Computed values

Meep, on r²SCAN run on W5ReC6 [P-62m] finished: WGP extinction ratio at 365 nm = 57.4 dB, wire-grid transmittance T at λ = 365 nm = 56 %